crystal	case	theory	remark	result
CH2CH adsorbed on Rh(111) already carrying 4.0 C adatoms per square nanometre	A = 1.01 nm²	RPBE//rev-vdW-DF2	the same calculation in rev-vdW-DF2 missed its lab check on clean surfaces	formation energy with CH4(g) and H2(g) as reference states 2.70 eV; shift in adsorption energy vs. the clean surface (positive if weaker) 0.29 eV
COOH on Mo(110) with preadsorbed ethylbenzene (1.7 molecules/nm²)	1.75 nm² cell, PhEt: ethylbenzene	optB88-vdW//rev-vdW-DF2	the same calculation in rev-vdW-DF2 missed its lab check on clean surfaces; the search may have missed a lower arrangement of the layer	E_form (ref. H2O(g), CH4(g), H2(g)) 0.32 eV
Mo(NH2)Cp adsorbed on Mo/N-terminated β-Mo2N(001)	-	RPBE//rev-vdW-DF2	the same calculation in rev-vdW-DF2 missed its lab check	ΔE_f [Mo(s), CH4(g), NH3(g), H2(g) reference] 5.74 eV
CH3CH on Ni(111)	-	r2SCAN+rVV10//rev-vdW-DF2	the same calculation in rev-vdW-DF2 missed its lab check	formation energy with CH4(g) and H2(g) as reference states 1.50 eV
adsorbed Al(CH3)2ClI on Al-terminated Al3Ti(110)	-	r2SCAN+rVV10//rev-vdW-DF2	the same calculation in rev-vdW-DF2 missed its lab check	formation energy referenced to solid Al and gas-phase CH4, HCl, HI and H2 -2.47 eV
interstitial hydrogen in amorphous indium gallium zinc oxide (In:Ga:Zn = 2:2:1)	3-site average, 2 In and 1 Ga neighboring the hydroxyl O, E_F = E_C, ½H2 reference	hybrid DFT (HSE06)	a learned potential made the glass; not checked against measurements	energy required to form the defect in charge state +1 -0.40 eV
near-interfacial H_i defect in an a-HfO2/a-InGaZnO4 stack	1.7 Å into the amorphous HfO2 from interface 1, bonded to 1 O at charge +1, bonded to 1 O at charge -1, Fermi level at the VBM of amorphous InGaZnO4, against H2 molecules	DFT (r2SCAN)	one site in one model; not checked against measurements	formation energy of the +1 charge state -3.12 eV
Al(CH3)2 on Ru(10-15)	-	r2SCAN+rVV10//rev-vdW-DF2	the same calculation in rev-vdW-DF2 missed its lab check; some starts fell apart, so it may be short-lived	formation energy (reference species: Al(s), CH4(g), H2(g)) -1.65 eV
Al(CH3CH(CH2)CH3)2Cp adsorbed on Al-terminated RuAl(100)	-	r2SCAN+rVV10//rev-vdW-DF2	the same calculation in rev-vdW-DF2 missed its lab check	E_form vs. Al(CH3CH(CH2)CH3)2Cp(g) -1.78 eV; formation energy (reference species: Al(s), CH4(g), H2(g)) 10.48 eV
CHNH2 adsorbed on the TiSi2 (131) facet terminated by silicon and titanium (C54 structure, a axis shortest, c axis longest)	-	RPBE//rev-vdW-DF2	the same calculation in rev-vdW-DF2 missed its lab check	E_form (ref. CH4(g), NH3(g), H2(g)) 1.25 eV
O-site N in amorphous In-Ga mixed oxide ([In]:[Ga] = 3:1)	relative to half a molecule each of N2 and O2, electron chemical potential at the CBM, O site with original nearest neighbours Ga at 1.81, 1.99 Å and In at 2.10 Å	DFT (r2SCAN)	a learned potential made the glass; not checked against measurements, and a related check on crystals missed; one site in one model; includes a lasting rearrangement of the glass	energy required to form the defect in charge state -1 4.22 eV
CHCHC adsorbed on Si-terminated ZrSi2(021) (axes c < a < b)	-	rev-vdW-DF2	this method missed its lab check	formation energy with CH4(g) and H2(g) as reference states 2.86 eV